First-principles data

When KBiTe2 (space group Fd-3m) is calculated with r2SCAN meta-GGA, the calculated Eg^dir is 1.63 eV.
We ran r2SCAN+rVV10 on SnS2 (space group P-31c) and found that its formation energy per atom is -0.5 eV/atom. In the lab, SnS2 (P-3m1) shows a formation enthalpy of -153.55 kJ/mol (298 K).
We ran DD-RSH-CAM with spin-orbit coupling on Li3Ag15IBr17 (space group P31m) and found that its calculated energy band gap is 2.9 eV.
When TlCu16B15S32 (space group P-4) is calculated with B3LYP, the magnetization M is 0.0 μB/atom.
We ran r2SCAN+rVV10 on KSn2Sb2 (space group C2/m) and found that its volumetric mass density is 5.18 g cm⁻³, its cohesive energy Ec is 2.95 eV/atom and its density of states at the Fermi level is 0.351 per eV per atom.
When Y2Th4SnSe12 (space group C2/m) is calculated with r2SCAN+rVV10, the magnetization M is 0.0 μB/atom.
We ran r2SCAN meta-GGA on HfB4O8 (space group C2/c) and found that its volumetric mass density is 5.53 g cm⁻³, its decomposition energy ΔEd (compound minus competing phases) is 51 meV/atom and its cohesive energy Ec is 6.94 eV/atom.
We ran r2SCAN+rVV10 on CaBiCoSc2I4 (space group R3m) and found that its volumetric mass density is 5.26 g cm⁻³, its decomposition energy ΔEd (compound minus competing phases) is 61 meV/atom and its cohesive energy Ec is 3.85 eV/atom.
We ran r2SCAN, against HSE06's band edges on interstitial H in BeWN2 (space group P63mc) and found that its formation energy of interstitial H⁺ with the Fermi level at the valence band maximum is 1.91 eV.
We ran r2SCAN+rVV10 on Cu4Zr3Te6 (space group C2/m) and found that its rigidity modulus is 19 GPa and its modulus of elasticity in tension is 49 GPa.
When the (21-30) surface of C14 YRu2 is calculated with r2SCAN meta-GGA, the WF is 3.6 eV.
We ran r2SCAN meta-GGA on Cs2NaYH6 (space group Fm-3m) and found that its volumetric mass density is 3.23 g cm⁻³, its decomposition energy ΔEd (compound minus competing phases) is 64 meV/atom and its cohesive energy Ec is 2.44 eV/atom.
When inverse perovskite Ba3PbN is calculated with r2SCAN meta-GGA, the formation energy per atom is -0.7 eV/atom.
When NpOTe (space group P4/nmm) is calculated with r2SCAN meta-GGA, the K0 is 33 GPa.
We ran r2SCAN meta-GGA on Zr13Nb3N16 (space group P-6m2) and found that its rigidity modulus is 168 GPa and its modulus of elasticity in tension is 417 GPa.
We ran r2SCAN+rVV10 on the (10-17) surface of KAlSi3CS6 (space group R3m) (remark: may be polar) and found that its surface energy σ is 0.8 J m-2.
We ran PBEsol, at the excited state's structure on Rb2GdScO4 (space group P2/c) and found that its depth of the Ce³⁺ 5d level below the conduction band minimum is 0.05 eV.
When the (001) surface of Ta2WAu (space group P4/nmm) is calculated with RPBE (remark: on (001), next to Au and Ta), the E_ads(dissociated H2, adjacent fragments, RPBE) is 0.33 eV.
When KNaCuP (space group Pmma) is calculated with r2SCANh, the calculated Eg^dir is 1.26 eV, the volumetric mass density is 2.83 g cm⁻³ and the decomposition energy ΔEd (compound minus competing phases) is 41 meV/atom.
We ran HSE06 hybrid DFT on LiMgZn2GaO5 (space group P21) and found that its calculated Eg^dir is 3.94 eV.
When Ca3NF3 (space group Pm-3m) is calculated with r2SCAN meta-GGA, the calculated energy band gap is 2.6 eV.
When Nb2CTeSe (space group P321) is calculated with r2SCAN+rVV10, the magnetization M is 0.0 μB/atom.
We ran r2SCAN meta-GGA on Ti4N3 (space group C2/m) and found that its mean atomic volume is 11 Å3/atom.
We ran r2SCAN meta-GGA on CaZn3Al2 (space group P6/mmm) and found that its cohesive energy Ec is 2.50 eV/atom and its density of states at the Fermi level is 0.346 per eV per atom.
We ran the study of a defect (r2SCAN+rVV10, against HSE06's band edges, with one trapped carrier's self-interaction removed) on Sb on the Te site in CdBeTe2 (space group Pca21) and found that its ΔHf of the defect at EF = E_VBM + Eg/2 in its most favorable growth limit is 0.19 eV.
We ran r2SCAN meta-GGA on FeCoSi2 (space group P21) and found that its K0 is 234 GPa.
When the (100) surface of Ag20Bi3RhF32 (space group I-42m) is calculated with r2SCAN meta-GGA, the surface energy σ is 0.4 J m-2.
We ran DFT-LDA on Co3NiSi8 (space group Pm-3m) and found that its magnetization M is 0.0 μB/atom.
When TiTaIr3Pt3 (space group R-3m) is calculated with DFT (PBEsol), the mean atomic volume is 15 Å3/atom.
When As on the Se site in ordered BeTe0.25Se0.75 (space group I-42m) is calculated with the study of a defect (r2SCAN, against HSE06's band edges, with one trapped carrier's self-interaction removed), the ΔHf of the defect at EF = E_VBM + Eg/2 in its most favorable growth limit is 0.34 eV.
When YIn30MoSe40S8 (space group P1) is calculated with r2SCAN+rVV10, the rigidity modulus is 23 GPa and the modulus of elasticity in tension is 59 GPa.
We ran HSE06 hybrid DFT on CuAl4P7 (space group I41/a) and found that its calculated energy band gap is 1.4 eV.